Calculated properties

Compound & System & Functional & Remark & Result \\
\hline
amorphous In-Ga-Zn oxide (In:Ga:Zn = 2:1:1) & O atom (bonded to 2 In, 1 Ga and 1 Zn; 3.84 Å from the defect) at interstitial H (charge -1; as H on metal; nearest metals In at 1.8 Å, Ga at 2.6 Å, Zn at 2.7 Å, Zn at 2.7 Å and In at 2.7 Å) & LAK on r2SCAN geometries & such values missed their lab check; a learned potential made the glass; usually not the lowest form at this charge; includes a lasting rearrangement of the glass & C_Q(¹⁷O) -1.99 MHz \\
underdense amorphous InGaZnO₄ of density 5.53 g/cm³ & O atom (neighbours Ga at 1.85 Å (which has 4 O), Zn at 2.06 Å (5 O), In at 2.18 Å (5 O); 1.74 Å from the defect) at an O vacancy (charge +2; the missing O was bonded to 2 In and 2 Zn; nearest metals In at 2.0 Å, Zn at 2.5 Å, In at 2.6 Å, Zn at 3.1 Å and Zn at 3.3 Å) & DFT-r2SCAN & such values missed their lab check; a learned potential made the glass; includes a lasting rearrangement of the glass & C_Q(¹⁷O) -4.16 MHz; asymmetry ηQ of the quadrupole coupling tensor 0.55 \\
amorphous oxide with a metal composition of In:Ga:Zn = 3:1:1 & O atom (bonded to 4 In; 2.99 Å from the defect) (the lower in coupling of 2 such) at interstitial H (charge -1; as H on metal; nearest metals In at 2.0 Å, In at 2.0 Å, In at 2.8 Å, In at 2.9 Å and In at 3.0 Å) & DFT-r2SCAN & such values missed their lab check; a learned potential made the glass; usually not the lowest form at this charge; includes a lasting rearrangement of the glass & C_Q(¹⁷O) 0.94 MHz; asymmetry ηQ of the quadrupole coupling tensor 0.45 \\
a-GaZnO (Ga:Zn = 1:5) & O atom (bonded to 1 Ga and 2 Zn; 3.86 Å from the defect) at interstitial H (charge +1; as a hydroxyl; nearest metals Zn at 2.4 Å, Zn at 2.4 Å, Zn at 2.6 Å, Zn at 2.8 Å and Zn at 2.8 Å) & DFT-r2SCAN & such values missed their lab check; a learned potential made the glass; includes a lasting rearrangement of the glass & C_Q(¹⁷O) -2.57 MHz; asymmetry ηQ of the quadrupole coupling tensor 0.75 \\
amorphous oxide with a metal composition of In:Ga:Zn = 2:1:2 & O atom (bonded to 2 In, 1 Ga and 1 Zn at 1.91 to 2.32 Å), melt-quench model no. 2, without defects & DFT-r2SCAN & such values missed their lab check; a learned potential made the glass; the sign means little, as η is near 1 & C_Q(¹⁷O) 2.69 MHz; asymmetry ηQ of the quadrupole coupling tensor 0.96 \\
amorphous oxide with a metal composition of In:Ga:Zn = 1:1:4 & O atom (bonded to 1 Ga and 3 Zn; 3.12 Å from the defect) at an O vacancy holding one H (charge +1; as H on metal; the missing O was bonded to 1 Ga and 3 Zn; nearest metals Ga at 1.7 Å, Zn at 1.9 Å, Zn at 2.5 Å, Zn at 2.6 Å and Zn at 3.2 Å) & DFT-r2SCAN & such values missed their lab check; a learned potential made the glass; includes a lasting rearrangement of the glass & C_Q(¹⁷O) 3.25 MHz; asymmetry ηQ of the quadrupole coupling tensor 0.49 \\
a-InGaO (In:Ga = 1:1) & O atom (bonded to 2 In and 1 Ga; 3.18 Å from the defect) at an O vacancy (charge +2; the missing O was bonded to 3 In and 1 Ga; nearest metals Ga at 2.0 Å, In at 2.3 Å, In at 2.5 Å, In at 2.7 Å and In at 3.3 Å) & HSE06 on r2SCAN geometries & such values missed their lab check; a learned potential made the glass & C_Q(¹⁷O) 6.10 MHz \\
amorphous In-Ga-Zn oxide (In:Ga:Zn = 1:4:1) & O atom (bonded to 1 In and 2 Ga; 3.13 Å from the defect) at an O vacancy holding two H (charge +2; as one H on metal and a hydroxyl; the missing O was bonded to 3 Ga; nearest metals Ga at 1.8 Å, Ga at 2.4 Å, Ga at 2.8 Å, Ga at 2.9 Å and Ga at 3.1 Å) & LAK on r2SCAN geometries & such values missed their lab check; a learned potential made the glass & C_Q(¹⁷O) 4.86 MHz \\
amorphous In-Zn oxide (In:Zn = 1:3) & O atom (bonded to 1 In and 3 Zn; 3.49 Å from the defect) at an O vacancy (charge +2; the missing O was bonded to 1 In and 3 Zn; nearest metals Zn at 2.1 Å, In at 2.2 Å, Zn at 2.3 Å, Zn at 2.4 Å and In at 3.4 Å) & LAK on r2SCAN geometries & such values missed their lab check; a learned potential made the glass; includes a lasting rearrangement of the glass & C_Q(¹⁷O) 2.33 MHz \\
amorphous oxide with a metal composition of In:Ga:Zn = 5:1:3 & O atom (bonded to 4 In at 2.08 to 2.31 Å) (the lower in coupling of 2 such), melt-quench model no. 3, without defects & DFT-r2SCAN & such values missed their lab check; a learned potential made the glass; the sign means little, as η is near 1 & C_Q(¹⁷O) 2.50 MHz; asymmetry ηQ of the quadrupole coupling tensor 0.99 \\
amorphous oxide with a metal composition of In:Ga:Zn = 4:2:3 & O atom (bonded to 1 Ga and 2 Zn; 3.68 Å from the defect) at an O vacancy (charge +2; the missing O was bonded to 2 In, 1 Ga and 1 Zn; nearest metals Ga at 2.1 Å, In at 2.4 Å, In at 2.5 Å, Zn at 2.7 Å and In at 3.0 Å) & HSE06 on r2SCAN geometries & such values missed their lab check; a learned potential made the glass & C_Q(¹⁷O) 4.97 MHz \\
amorphous oxide with a metal composition of In:Ga:Zn = 3:1:2 & O atom (neighbours Zn at 1.84 Å (which has 4 O), In at 2.10 Å (5 O), In at 2.13 Å (5 O); 3.04 Å from the defect) at an O vacancy holding one H (charge +1; as H on metal; the missing O was bonded to 2 In and 2 Zn; nearest metals Zn at 1.9 Å, In at 2.1 Å, In at 2.9 Å, Zn at 3.1 Å and Ga at 3.1 Å) & HSE06 on r2SCAN geometries & such values missed their lab check; a learned potential made the glass & C_Q(¹⁷O) 5.04 MHz; asymmetry ηQ of the quadrupole coupling tensor 0.36 \\
amorphous oxide with a metal composition of In:Ga:Zn = 1:1:2 & O atom (bonded to 3 In and 1 Zn; 3.09 Å from the defect) at an O vacancy holding two H (charge +2; as one H on metal and a hydroxyl; the missing O was bonded to 3 In and 1 Zn; nearest metals Zn at 1.9 Å, In at 2.0 Å, In at 2.3 Å, In at 2.9 Å and Zn at 3.7 Å) & LAK on r2SCAN geometries & such values missed their lab check; a learned potential made the glass & C_Q(¹⁷O) -2.09 MHz \\
amorphous oxide with a metal composition of In:Ga:Zn = 2:2:1 & O atom (bonded to 2 In and 1 Ga; 3.25 Å from the defect) at interstitial H (charge -1; as a hydroxyl; nearest metals Ga at 2.4 Å, In at 2.6 Å, In at 2.7 Å, In at 3.2 Å and In at 3.2 Å) & LAK on r2SCAN geometries & such values missed their lab check; a learned potential made the glass; metals trap two of the electrons, and in HSE06 such forms are almost never as stable as charge +1; includes a lasting rearrangement of the glass & C_Q(¹⁷O) 3.48 MHz \\
amorphous In-Zn oxide (In:Zn = 1:1) & O atom (neighbours Zn at 1.96 Å (which has 4 O), Zn at 2.02 Å (4 O), In at 2.26 Å (5 O), In at 2.27 Å (6 O); 2.52 Å from the defect) at an O vacancy (charge +2; the missing O was bonded to 2 In and 1 Zn; nearest metals In at 2.1 Å, Zn at 2.2 Å, In at 2.3 Å, Zn at 2.9 Å and In at 2.9 Å) & DFT-r2SCAN & such values missed their lab check; a learned potential made the glass & C_Q(¹⁷O) -2.77 MHz; asymmetry ηQ of the quadrupole coupling tensor 0.41 \\
amorphous oxide with a metal composition of In:Ga:Zn = 1:2:1 & O atom (bonded to 1 In, 1 Ga and 1 Zn; 2.58 Å from the defect) at an O vacancy (charge 0; the missing O was bonded to 1 In and 2 Ga; nearest metals In at 1.6 Å, Ga at 1.7 Å, Ga at 2.9 Å, In at 3.1 Å and Zn at 3.4 Å) & HSE06 on r2SCAN geometries & such values missed their lab check; a learned potential made the glass; includes a lasting rearrangement of the glass & C_Q(¹⁷O) 6.01 MHz \\
amorphous oxide with a metal composition of In:Ga:Zn = 1:3:2 & O atom (bonded to 1 Ga and 2 Zn; to 1 Ga and 3 Zn without the defect; 2.23 Å from the defect) at interstitial H (charge +1; as a hydroxyl; nearest metals Zn at 2.4 Å, Zn at 2.5 Å, In at 2.6 Å, Zn at 2.7 Å and Zn at 3.0 Å) & LAK on r2SCAN geometries & such values missed their lab check; a learned potential made the glass & C_Q(¹⁷O) 2.44 MHz \\